First-principles data

With LAK, we obtain for Zr5Sn4 (P63/mcm) (r2SCAN structure) a ρλ along the a axis at constant λ of 32.5 ×10⁻¹⁶ Ω m², a ρ₀λ product along c (constant mean free path approximation) of 15.2 ×10⁻¹⁶ Ω m² and a constant-mean-free-path ρλ (harmonic mean over the three principal axes) of 23.6 ×10⁻¹⁶ Ω m².

Calculations on A15 Nb3Al (crystal structure from r2SCAN) with r2SCAN (remark: the lattice has imaginary phonons at 295 K in one or more functionals) yield a ρ₀λ figure of merit in the constant-mean-free-path approximation of 7.55 ×10⁻¹⁶ Ω m².

With HSE06, we obtain for fluorite-type PtSn2 (crystal structure from r2SCAN) a ρ₀λ figure of merit in the constant-mean-free-path approximation of 14.8 ×10⁻¹⁶ Ω m².

With LAK, we obtain for hexagonal intermetallic YPdTl (P-62m, No. 189) (crystal structure from r2SCAN) a ρλ along the a axis at constant λ of 35.5 ×10⁻¹⁶ Ω m², a ρ₀λ product along c (constant mean free path approximation) of 10.3 ×10⁻¹⁶ Ω m² and a constant-mean-free-path ρλ (harmonic mean over the three principal axes) of 19.6 ×10⁻¹⁶ Ω m².

Calculations on orthorhombic lutetium telluride Lu7Te (Cmcm, No. 63) (r²SCAN geometry, a < b < c setting) with r2SCAN + SOC (remark: a lower, magnetic state may exist) yield a ρλ along the a axis at constant λ of 12.7 ×10⁻¹⁶ Ω m², a (ρ₀λ)_b, constant mean free path of 63.9 ×10⁻¹⁶ Ω m², a ρ₀λ product along c (constant mean free path approximation) of 87.5 ×10⁻¹⁶ Ω m² and a constant-mean-free-path ρλ (harmonic mean over the three principal axes) of 28.3 ×10⁻¹⁶ Ω m².

Calculations on Re2N (P63/mmc) (r2SCAN structure) with r2SCAN + SOC yield a ρλ along the a axis at constant λ of 10.0 ×10⁻¹⁶ Ω m², a ρ₀λ product along c (constant mean free path approximation) of 14.4 ×10⁻¹⁶ Ω m² and a constant-mean-free-path ρλ (harmonic mean over the three principal axes) of 11.2 ×10⁻¹⁶ Ω m².

With r2SCAN, we obtain for monoclinic barium magnesium silicide Ba2Mg3Si4 (C2/m, No. 12) (structure optimized with r2SCAN, axes chosen so that c > a > b) a constant-mean-free-path ρλ (harmonic mean over the three principal axes) of 87.6 ×10⁻¹⁶ Ω m².

With PBEsol, we obtain for monoclinic zirconium nickel phosphide Zr2NiP (P2_1/m, No. 11) (structure optimized with r2SCAN, axes chosen so that c > a > b) a constant-mean-free-path ρλ (harmonic mean over the three principal axes) of 16.8 ×10⁻¹⁶ Ω m².

Calculations on tetragonal lanthanum palladium silicide LaPd2Si2 (I4/mmm, No. 139) with r2SCAN + SOC (remark: not checked against measurements) yield a ρλ along the a axis at constant λ of 15.5 ×10⁻¹⁶ Ω m², a ρ₀λ product along c (constant mean free path approximation) of 8.69 ×10⁻¹⁶ Ω m² and a product of bulk resistivity and electron mean free path, averaged over current directions, with constant mean free path of 12.3 ×10⁻¹⁶ Ω m².

Calculations on HfSb2 (P4/nmm) (r2SCAN structure) with r2SCAN + SOC yield a ρλ along the a axis at constant λ of 15.5 ×10⁻¹⁶ Ω m², a ρ₀λ product along c (constant mean free path approximation) of 71.2 ×10⁻¹⁶ Ω m² and a constant-mean-free-path ρλ (harmonic mean over the three principal axes) of 21.0 ×10⁻¹⁶ Ω m².

Calculations on orthorhombic strontium nickel germanide SrNiGe (Pnma, No. 62) (structure optimized with r2SCAN, axes chosen so that c > a > b) with r2SCAN yield a ρλ along the a axis at constant λ of 52.8 ×10⁻¹⁶ Ω m², a (ρ₀λ)_b, constant mean free path of 19.2 ×10⁻¹⁶ Ω m², a ρ₀λ product along c (constant mean free path approximation) of 23.0 ×10⁻¹⁶ Ω m² and a constant-mean-free-path ρλ (harmonic mean over the three principal axes) of 26.2 ×10⁻¹⁶ Ω m².

Calculations on CsCl-type ScCu with RPBE (remark: not checked against measurements) yield a ρ₀λ figure of merit in the constant-mean-free-path approximation of 9.98 ×10⁻¹⁶ Ω m².

Calculations on hexagonal intermetallic CaPt2 (P6_3/mmc, No. 194) (crystal structure from r2SCAN) with LAK yield a ρλ along the a axis at constant λ of 20.3 ×10⁻¹⁶ Ω m², a ρ₀λ product along c (constant mean free path approximation) of 24.6 ×10⁻¹⁶ Ω m² and a constant-mean-free-path ρλ (harmonic mean over the three principal axes) of 21.6 ×10⁻¹⁶ Ω m².

With LAK, we obtain for tetragonal intermetallic LuAu2 (I4/mmm, No. 139) (crystal structure from r2SCAN) a ρλ along the a axis at constant λ of 16.6 ×10⁻¹⁶ Ω m², a ρ₀λ product along c (constant mean free path approximation) of 13.2 ×10⁻¹⁶ Ω m² and a constant-mean-free-path ρλ (harmonic mean over the three principal axes) of 15.3 ×10⁻¹⁶ Ω m².

Calculations on NiAs-type NiSb (crystal structure from r2SCAN) with r2SCAN yield a ρλ along the a axis at constant λ of 9.93 ×10⁻¹⁶ Ω m², a ρ₀λ product along c (constant mean free path approximation) of 10.4 ×10⁻¹⁶ Ω m² and a constant-mean-free-path ρλ (harmonic mean over the three principal axes) of 10.1 ×10⁻¹⁶ Ω m².

Calculations on cubic intermetallic LiRuIn2 (Fm-3m, No. 225) (crystal structure from r2SCAN) with r2SCAN yield a ρ₀λ figure of merit in the constant-mean-free-path approximation of 9.90 ×10⁻¹⁶ Ω m².

With r2SCAN + SOC, we obtain for tetragonal lanthanum iridium arsenide LaIrAs (I4_1md, No. 109) (crystal structure from r2SCAN) a ρλ along the a axis at constant λ of 20.5 ×10⁻¹⁶ Ω m², a ρ₀λ product along c (constant mean free path approximation) of 26.2 ×10⁻¹⁶ Ω m² and a constant-mean-free-path ρλ (harmonic mean over the three principal axes) of 22.1 ×10⁻¹⁶ Ω m².

Calculations on MgAuGa (P-62m) (r2SCAN structure) with LAK yield a ρλ along the a axis at constant λ of 15.5 ×10⁻¹⁶ Ω m², a ρ₀λ product along c (constant mean free path approximation) of 11.9 ×10⁻¹⁶ Ω m² and a constant-mean-free-path ρλ (harmonic mean over the three principal axes) of 14.1 ×10⁻¹⁶ Ω m².

Calculations on YNi4Si (Cmmm) (r2SCAN structure, axes c < a < b) with r2SCAN yield a ρλ along the a axis at constant λ of 14.9 ×10⁻¹⁶ Ω m², a (ρ₀λ)_b, constant mean free path of 9.55 ×10⁻¹⁶ Ω m², a ρ₀λ product along c (constant mean free path approximation) of 10.4 ×10⁻¹⁶ Ω m² and a constant-mean-free-path ρλ (harmonic mean over the three principal axes) of 11.2 ×10⁻¹⁶ Ω m².

Calculations on Li2AgAl (F-43m) with PBEsol (remark: not checked against measurements) yield a ρ₀λ figure of merit in the constant-mean-free-path approximation of 8.77 ×10⁻¹⁶ Ω m².

Calculations on Sr2GeN2 (Cmce) (r2SCAN structure, axes a < b < c) with r2SCAN (remark: its Fermi surface is small, so slight doping could change this greatly) yield a ρλ along the a axis at constant λ of 166 ×10⁻¹⁶ Ω m², a (ρ₀λ)_b, constant mean free path of 1560 ×10⁻¹⁶ Ω m², a ρ₀λ product along c (constant mean free path approximation) of 403 ×10⁻¹⁶ Ω m² and a constant-mean-free-path ρλ (harmonic mean over the three principal axes) of 328 ×10⁻¹⁶ Ω m².

Calculations on B20 ReSi (crystal structure from r2SCAN) with PBEsol yield a ρ₀λ figure of merit in the constant-mean-free-path approximation of 13.1 ×10⁻¹⁶ Ω m².

With LAK, we obtain for rhombohedral La2TeI2 (R-3m, No. 166) (crystal structure from r2SCAN) (remark: without dispersion, so weakly bound layers or chains may lie too far apart) a ρλ along the a axis at constant λ of 24.7 ×10⁻¹⁶ Ω m², a ρ₀λ product along c (constant mean free path approximation) of 7280 ×10⁻¹⁶ Ω m² and a constant-mean-free-path ρλ (harmonic mean over the three principal axes) of 36.9 ×10⁻¹⁶ Ω m².

With LAK, we obtain for hexagonal intermetallic HfNiGa (P-62m, No. 189) (crystal structure from r2SCAN) a ρλ along the a axis at constant λ of 465 ×10⁻¹⁶ Ω m², a ρ₀λ product along c (constant mean free path approximation) of 8.79 ×10⁻¹⁶ Ω m² and a constant-mean-free-path ρλ (harmonic mean over the three principal axes) of 25.4 ×10⁻¹⁶ Ω m².